First-principles data

We ran r2SCAN on Mg5Pt6Sb [Immm] and found that its mean Bader basin volume (Mg) is 5.2 Å³, its mean Bader basin volume (Pt) is 24.6 Å³ and its mean Bader basin volume (Sb) is 17.9 Å³.
We ran r2SCAN on Ta5NbC4 [C2/m] and found that its electrons per atom (filled shells, Ta 5d) is 3.8, its band centre from the Fermi level (filled shells, Ta 5d) is -3.36 eV, its electrons per atom (filled shells, Nb 4d) is 3.9, its electrons per atom (filled shells, C 2p) is 3.3 and its band centre from the Fermi level (filled shells, C 2p) is -4.90 eV.
We ran r2SCAN on MgSr2RaSi2O8 [P-3m1, No. 164] and found that its mean electron effective mass is 0.39 electron masses.
When C7H7NO6Sr [P-1, No. 2] is calculated with r2SCAN+rVV10, the bulk over shear modulus is 2.01, the longitudinal sound speed is 4.92 km/s, the transverse sound speed is 2.69 km/s, the mean sound speed is 3.00 km/s, the Debye temperature is 414 K and the minimum lattice thermal conductivity is 1.2 W/(m K).